Simulation summary

[LDA on r²SCAN+rVV10 geometries] the 180° domain wall on (010) in polar orthorhombic (Pca21) HfO2, with the tetragonal pattern kept and the polar layers in register, strained across the polar axis by -3% along a and 0% along b (remark: not checked against measurements; may be far too low, as this method favours a form midway through the step): Eb for whole-wall migration by one step, oxygen staying within its cation tetrahedron = 69.1 mJ/m²